{"formula": "ordered CuGa0.5Al0.5Se2", "sg": "I-42m", "case": "aluminum-site tin (Sn(Al)), 1 out of 5", "xc": "r²SCAN", "lattice constant a [Å]": 5.595, "lattice constant c [Å]": 11.31, "mean distance from the doped site to its 4 nearest neighbours [Å]": 2.716, "change in volume per atom [%]": 2.109}
{"formula": "LaGa3", "sg": "P63/mmc", "xc": "r²SCAN", "lattice constant a [Å]": 6.676, "lattice constant c [Å]": 4.480}
{"formula": "Y8CP3S4", "sg": "R-3m", "case": "La substituting for Y (next to 1 C, 2 P and 3 S), 1 in 16", "xc": "r²SCAN", "lattice constant a [Å]": 7.868, "lattice constant c [Å]": 19.38, "mean distance from the doped site to its 6 nearest neighbours [Å]": 2.867, "change in volume per atom [%]": 1.354}
{"formula": "ordered Ga0.6Al0.4P0.2As0.8", "sg": "Cm", "xc": "r²SCAN", "lattice constant a [Å]": 6.892, "lattice constant b [Å]": 19.91, "lattice constant c [Å]": 3.980}
{"formula": "ordered Ga0.5Al0.5P0.5Sb0.5", "sg": "Pm", "case": "phosphorus-site selenium (Se(P)) (site 1 of 2), 1 out of 8", "xc": "r²SCAN", "lattice constant a [Å]": 5.737, "lattice constant b [Å]": 4.175, "lattice constant c [Å]": 8.249, "mean distance from the doped site to its 4 nearest neighbours [Å]": 2.585, "change in volume per atom [%]": 1.169}
{"formula": "ordered In0.4Al0.6N", "sg": "R3m", "case": "indium-site lead (Pb(In)) (site 2 of 2), 1 out of 6", "xc": "PBEsol", "lattice constant a [Å]": 3.263, "lattice constant c [Å]": 40.88, "mean distance from the doped site to its 4 nearest neighbours [Å]": 2.216, "change in volume per atom [%]": 1.419}
{"formula": "TaRuNiCu", "sg": "Pmmm", "case": "tantalum-site scandium (Sc(Ta)), 1 out of 8", "xc": "r²SCAN", "lattice constant a [Å]": 3.528, "lattice constant b [Å]": 3.787, "lattice constant c [Å]": 3.953, "mean distance from the doped site to its 12 nearest neighbours [Å]": 2.688, "change in volume per atom [%]": 0.218}
{"formula": "CaRh6Ge3Sb", "sg": "P-6m2", "case": "germanium-site tin (Sn(Ge)), 1 out of 9", "xc": "r²SCAN", "lattice constant a [Å]": 7.344, "lattice constant c [Å]": 3.857, "mean distance from the doped site to its 6 nearest neighbours [Å]": 2.634, "change in volume per atom [%]": 1.428}